First-principles data

When the complex between the products TaH₃(CH₃O)₂ and CH₃OH of the gas-phase TaH₂(CH₃O)₃ + H₂ protolysis (S = 0) is calculated with ωB97X-D3(BJ), the tantalum–oxygen distance for the bond that the reaction cleaves is 2.36 Å, the MBO of the Ta–O bond that breaks in the reaction is 0.28, the length of the H-H bond cleaved in the reaction is 2.12 Å, the Mayer BO for the H-H bond that undergoes cleavage is 0.00, the distance between the Ta and H atoms that become bonded in the reaction is 1.80 Å and the MBO of the Ta–H bond that forms in the reaction is 0.97.
We ran ωB97X-D3(BJ) on the product complex for the gas-phase ligand-exchange reaction Ta(CH₃O)₅ + Si₂H₆ → TaH(CH₃O)₄ + CH₃OSiH₂SiH₃ (S = 0) and found that its tantalum–oxygen distance for the bond that the reaction cleaves is 2.28 Å, its MBO of the Ta–O bond that breaks in the reaction is 0.27, its silicon–hydrogen distance for the bond that the reaction cleaves is 2.33 Å, its MBO of the Si–H bond that breaks in the reaction is 0.10, its distance between the Ta and H atoms that become bonded in the reaction is 1.84 Å and its MBO of the Ta–H bond that forms in the reaction is 0.82.